DFT results

Q: What does PET-OMat-S (machine-learned potential) give for Ti5TaIn4 [P4/mmm, tetragonal]?
A: The c44 is 70.55 GPa, the Poisson's ratio (Voigt–Reuss–Hill average) is 0.320, the polycrystalline longitudinal sound velocity is 4.426 km s⁻¹, the polycrystalline transverse sound velocity is 2.276 km s⁻¹ and the Debye temperature derived from elastic moduli is 284.1 K.

Task: estimate the PET-OMat-S (machine-learned potential) result for ScHfCo2 [P4/mmm, tetragonal].
Answer: c44 58.11 GPa, Poisson's ratio (Voigt–Reuss–Hill average) 0.293, polycrystalline longitudinal sound velocity 4.746 km s⁻¹, polycrystalline transverse sound velocity 2.568 km s⁻¹ and Debye temperature derived from elastic moduli 341.5 K